{"compound": "ZnGaAlSiN4", "space_group": "#7", "method": "r2SCAN+rVV10", "ρ [g/cm³]": 4.86, "ΔE vs. competing phases [meV atom⁻¹]": -2, "cohesive energy [eV/atom]": 5.17}
{"compound": "Sc2CuSb", "space_group": "I4/mmm", "method": "r2SCAN", "ρ [g/cm³]": 5.88, "ΔE vs. competing phases [meV atom⁻¹]": 209, "cohesive energy [eV/atom]": 4.14, "density of states at the Fermi energy [per eV per atom]": 0.73}
{"compound": "PbTe", "space_group": "#194", "method": "r2SCAN+rVV10", "ρ [g/cm³]": 8.07, "cohesive energy [eV/atom]": 3.27, "measured": "PbTe (Fm-3m): cohesive energy 465 kJ/mol (heats of formation); PbTe (rock salt, Fm-3m): density 8.2 g/cm³ (300 K)"}
{"compound": "Lu2SbSe", "space_group": "#166", "method": "r2SCAN+rVV10", "ρ [g/cm³]": 9.27, "ΔE vs. competing phases [meV atom⁻¹]": 18, "cohesive energy [eV/atom]": 5.19, "density of states at the Fermi energy [per eV per atom]": 0.36}
{"compound": "ZrNbC2", "space_group": "#194", "method": "r2SCAN", "ρ [g/cm³]": 7.16, "cohesive energy [eV/atom]": 7.61, "density of states at the Fermi energy [per eV per atom]": 0.608}
{"compound": "Mn5SiO12", "space_group": "#65", "method": "r2SCAN+U", "ρ [g/cm³]": 5.08}
{"compound": "Sc15Ru20In4Ga", "space_group": "P1", "method": "r2SCAN", "ρ [g/cm³]": 8.25, "ΔE vs. competing phases [meV atom⁻¹]": 16, "cohesive energy [eV/atom]": 5.45, "density of states at the Fermi energy [per eV per atom]": 0.61}
{"compound": "Mg2TaN3", "space_group": "#36", "method": "r2SCAN", "ρ [g/cm³]": 5.72, "ΔE vs. competing phases [meV atom⁻¹]": 58, "cohesive energy [eV/atom]": 5.55}
{"compound": "Nb2VO4", "space_group": "#58", "method": "r2SCAN+U", "ρ [g/cm³]": 6.20, "ΔE vs. competing phases [meV atom⁻¹]": 8}
{"compound": "Th3Si2Se", "space_group": "#71", "method": "r2SCAN", "ρ [g/cm³]": 8.40, "ΔE vs. competing phases [meV atom⁻¹]": -25, "cohesive energy [eV/atom]": 6.10, "density of states at the Fermi energy [per eV per atom]": 0.51}
{"compound": "Os2TaGa", "space_group": "Fm-3m", "method": "r2SCAN+rVV10", "ρ [g/cm³]": 17.73, "ΔE vs. competing phases [meV atom⁻¹]": -111, "cohesive energy [eV/atom]": 7.53, "density of states at the Fermi energy [per eV per atom]": 0.04}
{"compound": "Be3SiAs2Se2", "space_group": "#26", "method": "r2SCAN", "ρ [g/cm³]": 4.16, "ΔE vs. competing phases [meV atom⁻¹]": 19, "cohesive energy [eV/atom]": 3.96}
{"compound": "Hf3Cu4Si2", "space_group": "#189", "method": "r2SCAN", "ρ [g/cm³]": 10.44, "ΔE vs. competing phases [meV atom⁻¹]": -27, "cohesive energy [eV/atom]": 5.42, "density of states at the Fermi energy [per eV per atom]": 0.33}
{"compound": "DyLuS3", "space_group": "#62", "system": "spin-unpolarized", "method": "r2SCANh", "ρ [g/cm³]": 6.35}
{"compound": "YRe2SiC", "space_group": "#63", "method": "r2SCAN", "ρ [g/cm³]": 10.75, "ΔE vs. competing phases [meV atom⁻¹]": -29, "cohesive energy [eV/atom]": 6.84, "density of states at the Fermi energy [per eV per atom]": 0.43}
{"compound": "Cu2NiMnO4", "space_group": "#15", "method": "r2SCAN", "ρ [g/cm³]": 5.97, "ΔE vs. competing phases [meV atom⁻¹]": -19, "cohesive energy [eV/atom]": 4.68}
{"compound": "Ni3GaTeSe", "space_group": "#186", "method": "r2SCAN", "ρ [g/cm³]": 7.10, "ΔE vs. competing phases [meV atom⁻¹]": 71, "cohesive energy [eV/atom]": 3.90, "density of states at the Fermi energy [per eV per atom]": 0.69}
{"compound": "CdTeSe", "space_group": "#198", "method": "r2SCAN+rVV10", "ρ [g/cm³]": 6.42, "ΔE vs. competing phases [meV atom⁻¹]": 101, "cohesive energy [eV/atom]": 2.55}
{"compound": "Mn3Co4Ge6", "space_group": "#35", "method": "r2SCAN", "ρ [g/cm³]": 8.06, "ΔE vs. competing phases [meV atom⁻¹]": 118, "cohesive energy [eV/atom]": 4.07, "density of states at the Fermi energy [per eV per atom]": 0.28}
{"compound": "LiNiAsO4", "space_group": "#74", "method": "r2SCAN+U", "ρ [g/cm³]": 5.03, "ΔE vs. competing phases [meV atom⁻¹]": 2}
{"compound": "NaAgIn2Se4", "space_group": "#10", "method": "r2SCAN+rVV10", "ρ [g/cm³]": 6.15, "ΔE vs. competing phases [meV atom⁻¹]": 12, "cohesive energy [eV/atom]": 3.29}
{"compound": "FeOCl-type TiNI", "method": "r2SCAN+rVV10", "ρ [g/cm³]": 5.02, "ΔE vs. competing phases [meV atom⁻¹]": -1, "cohesive energy [eV/atom]": 5.11}
{"compound": "Ca7Si2Bi2", "space_group": "#166", "method": "r2SCAN", "ρ [g/cm³]": 3.45, "ΔE vs. competing phases [meV atom⁻¹]": 42, "cohesive energy [eV/atom]": 3.35}
{"compound": "V3O7", "space_group": "C2/c", "method": "r2SCAN+U", "ρ [g/cm³]": 3.59, "ΔE vs. competing phases [meV atom⁻¹]": 1, "measured": "density 3.58 g/cm³"}